HSE06 on r2SCAN geometries predicts that an H atom (of a hydroxyl; nearest O at 0.986 and 1.74 Å; its O has Ga at 2.12 Å (which has 5 O), In at 2.19 Å (6 O), In at 2.29 Å (6 O)) at interstitial H (charge +1; as a hydroxyl; nearest metals Ga at 2.7 Å, Ga at 2.7 Å, In at 2.8 Å, In at 2.8 Å and In at 3.0 Å) in amorphous In-Ga-Zn oxide (In:Ga:Zn = 4:1:1) (remark: such values missed their lab check, which had only other elements; a learned potential made the glass) has a quadrupolar coupling C_Q(²H) of 0.230 MHz and an electric field gradient asymmetry parameter of 0.03.

r2SCAN+rVV10 predicts that a free-standing (100) film of 6 cation layers cut from body-centred tetragonal (P42/mnm) AlN (indexed on a 5.3 × 5.3 × 3.1 Å cell, 2×1 cell, with 2 H2O taken up on each face per 33 Å² cell) (remark: not checked against measurements) has a 0 K formation energy E_form relative to wurtzite bulk (P63mc) and H2O(g) of -83.7 meV per cation and an energy of the crystal that it was cut from relative to the bulk wurtzite (P63mc) phase of 71.5 meV per cation.